1. Cu<sub>2</sub>AgRu (P3m1): r2SCAN (remark: doubtful; without LO-TO splitting) top zone-centre optical mode 243 cm^-1